[r2SCAN+SOC] LaYSeS [R3m], neutral S vacancy, 28-atom cell: near-Fermi-level density of states (DOS, window half-width ≈ 0.4 eV) = 0.505 states/eV per atom
[DFT (r2SCAN)] Pt9CuSn2 [P4/mmm], neutral Cu-on-Pt antisite (site 3 of 4), 24-atom cell: near-Fermi-level density of states (DOS, window half-width ≈ 0.4 eV) = 0.657 states/eV per atom
[DFT (r2SCAN)] Sc2Ba3O7 [I4/mmm], point defect Li_i^0, supercell of 60 atoms (remark: doubtful: a missing or small moment may come from starting with too little spin, or none): near-Fermi-level density of states (DOS, window half-width ≈ 0.4 eV) = 0.908 states/eV per atom
[SCAN+rVV10] InRh3Mg3 [R-3m], point defect Rh_Mg^0, supercell of 28 atoms: near-Fermi-level density of states (DOS, window half-width ≈ 0.4 eV) = 0.437 states/eV per atom
[DFT (r2SCAN)] PtFe3 [R-3m], point defect Ag_Pt, site fraction 1/8: near-Fermi-level density of states (DOS, window half-width ≈ 0.4 eV) = 0.577 states/eV per atom, spin polarization ratio near the Fermi energy = -50.28 %, total spin moment ms of the cell = 72.81 Bohr magnetons, largest local magnetic moment (spin contribution) = 3.024 Bohr magnetons
[DFT (PBEsol)] Sn7Y3 [Cmmm], point defect V_Sn^0 (site 3 of 4), supercell of 30 atoms: near-Fermi-level density of states (DOS, window half-width ≈ 0.4 eV) = 0.401 states/eV per atom
[DFT (r2SCAN)] filled β-Mn-type Ni2Mo3N, point defect V_N^0, supercell of 24 atoms: near-Fermi-level density of states (DOS, window half-width ≈ 0.4 eV) = 0.744 states/eV per atom
[DFT (r2SCAN)] Nb3Fe7CoAl [P3m1] (remark: not the ground state): near-Fermi-level density of states (DOS, window half-width ≈ 0.4 eV) = 0.786 states/eV per atom, spin polarization ratio near the Fermi energy = 18.86 %, largest local magnetic moment (spin contribution) = 2.562 Bohr magnetons